Simulation summary

| crystal | space group | case | functional | remark | result |
|---|---|---|---|---|---|
| CH3CH2CH3 adsorbed on Ru(10-15) | - | - | rev-vdW-DF2 | - | zero-point energy change on adsorption -0.02 eV; net Bader charge on the adsorbate 0.04 e; work function change on adsorption (one adsorbate per 1.35 nm²) -0.67 eV; highest harmonic wavenumber of the adsorbate 3002 cm-1 |
| In-Zn-O in the amorphous phase (In:Zn at. ratio 5:1) | - | In atom (bonded to 5 O; to 4 O without the defect; 3.95 Å from the defect) at an O vacancy (charge +2; the missing O was bonded to 4 In; nearest metals In at 2.1 Å, In at 2.2 Å, In at 2.4 Å, In at 2.8 Å and In at 3.6 Å) | HSE06 on r2SCAN geometries | such values missed their lab check, which had only other elements; a learned potential made the glass; the sign means little, as η is near 1 | quadrupole coupling C_Q of ¹¹⁵In 138 MHz |
| the reactant complex of the gas-phase oxidative addition RhCl(CO) + SiH2Cl2 → RhH(SiHCl2)Cl(CO) | - | triplet | ωB97X-D3(BJ) | - | Si-H distance (bond that the reaction breaks) 1.46 Å; Si-H Mayer bond order (bond that the reaction breaks) 0.96; Rh-Si distance (bond that the reaction forms) 3.22 Å; Rh-Si Mayer bond order (bond that the reaction forms) 0.03; Rh-H distance (bond that the reaction forms) 3.74 Å; Rh-H Mayer bond order (bond that the reaction forms) 0.00 |
| α-alumina | R-3c, No. 167 | W_i, charge +1, spin 1/2, about Ci symmetry, nucleus: O with 4 Al at 1.87 to 2.14 Å and 1 W at 2.15 Å, 2.15 Å from the atom with the most spin, mean of 2 alike | r2SCAN on HSE06 geometries | - | quadrupole coupling eQVzz/h of ¹⁷O 1.69 MHz; net spin on the atom (in its Voronoi cell) 0.024 electrons |
| Hf(OH)4(H2O)2 + C6H8O7 = Hf(C6H5O7)(OH)(H2O)3 + 2 H2O (aqueous) | - | ligand, in any protonation state: citrate | ωB97M-V/SMD//B3LYP-D4 with no outer waters | not checked against measurements, and ωB97M-V/SMD's mean absolute error on binding constants is 8.1 log units | log10 of the equilibrium constant at 25 °C 13.3; standard Gibbs energy of reaction at 25 °C -75.7 kJ/mol |
| AlCl3* → AlCl2* + Cl* on Cu(111) | - | - | r2SCAN+rVV10//rev-vdW-DF2 | this method puts whole depositions too far uphill | reaction energy (each species adsorbed separately) 0.07 eV |
| gaseous CH3OO | - | name: methylperoxyl radical | ωB97M-V without VV10//ωB97X-D3(BJ) | not checked against measurements | mean static electronic polarizability 3.82 Å³ |
| cubic magnesium oxide (MgO) | Fm-3m, No. 225 | N_O–H_i, charge 0, C3v symmetry, local vibrational mode: the 2nd highest of 2, a bend or wag of H across its bond to N, 2-fold degenerate | RPBE at r2SCAN's lattice | - | harmonic wavenumber 1211 cm-1 |
| rhombohedral indium gallium zinc oxide (ZnInGaO4) | R3m, No. 160 | B_Ga, ordered configuration, +2 charge state, B displaced from the lattice site on relaxation, carrier scattering excluded, isotropic average | r2SCAN + T-matrix and Boltzmann transport | this method missed its lab check on dopants that give free carriers; the defect's scattering is probably a little low; the real, disordered material conducts heat much less well | threshold defect concentration (lowering the lattice thermal conductivity at 300 K by 10%) 1.5e+19 cm⁻³; threshold defect concentration (lowering the lattice thermal conductivity at 300 K by 50%) 2.6e+20 cm⁻³ |
| Al-substituted Σ27 (1 -4 1)/(-11 -4 5) asymmetric boundary (Ni site, θ = 35.4°) of CsCl-type NiAl | - | antisite coverage 3.83 atoms/nm², most stable arrangement identified | PBEsol + Landauer transport | the same calculation in r2SCAN missed its lab check on pure metals' clean boundaries; includes any change in the boundary's own structure | specific resistance added to the clean boundary's 0.212 fΩ m² |
| amorphous In-Ga-Zn-O (In:Ga:Zn = 2:1:2) | - | O atom (bonded to 3 In; 2.91 Å from the defect) at an O vacancy holding two H (charge +2; as one H on metal and a hydroxyl; the missing O was bonded to 3 In and 1 Ga; nearest metals Ga at 1.8 Å, In at 2.3 Å, In at 2.5 Å, In at 2.5 Å and Ga at 3.6 Å) | r2SCAN | not checked against measurements; a learned potential made the glass; without the cell's charged background, about 0.2 eV higher per unit of positive charge; with the core hole its sign may differ | initial-state O 1s binding-energy shift (relative to its element's mean in the defect-free film) 0.10 eV; initial-state O 1s binding-energy shift (relative to the same atom without the defect) 0.25 eV |
| the reaction N2H4* → 2 NH2* on Mo(110) precovered with 12.5 NH per nm² | - | 1.12 nm² cell | rev-vdW-DF2 | the barrier may be too high, as the path starts above the reactants' lowest state | N-N distance in the transition state (breaking bond) 1.90 Å; magnitude of the transition state's imaginary frequency (rigid slab) 463 cm-1; net Bader charge on the adsorbate in the transition state -0.32 e; zero-point correction to the forward barrier -0.12 eV |
| C2H4(ads) on surface-fluorinated wurtzite-structure ZnO(10-10) with 11.9 F per 100 Å² | - | molecularly adsorbed at 0.75 per nm² | r2SCAN+rVV10 | the surface is metastable, as it has a lower form; a bond of the surface opens | net Bader charge on the adsorbate 0.17 e; vacuum level shift on adsorption -1.09 eV |
| two-atom system of uncharged He and Ca in free space | - | lowest-lying state found, rV(r)/(Z_1Z_2) in atomic units | scalar-relativistic r2SCAN | not checked against measurements | screening function (0.25 Å apart) 0.296; screening function (0.3 Å apart) 0.246; screening function (0.35 Å apart) 0.203; screening function (0.4 Å apart) 0.168; screening function (0.45 Å apart) 0.139; screening function (0.5 Å apart) 0.117 |
| BaPtSb | P-6m2 | r2SCAN structure | r2SCAN + SOC | without dispersion, so weakly bound layers or chains may lie too far apart | product ρλ of resistivity and mean free path (constant mean free path, along a) 13.1 ×10⁻¹⁶ Ω m²; product ρλ of resistivity and mean free path (constant mean free path, along c) 65.6 ×10⁻¹⁶ Ω m²; product ρλ of resistivity and mean free path (constant mean free path, from the conductivity's mean over directions) 17.9 ×10⁻¹⁶ Ω m² |
| two-atom system of uncharged K and V in free space | - | lowest-energy electronic solution found, vs. two non-interacting atoms | scalar-relativistic Hartree-Fock | not checked against measurements | interaction energy (1.1 Å apart) 59.06 eV; interaction energy (1.2 Å apart) 41.76 eV; interaction energy (1.3 Å apart) 29.90 eV; interaction energy (1.4 Å apart) 21.34 eV; interaction energy (1.5 Å apart) 15.26 eV; interaction energy (1.6 Å apart) 11.04 eV |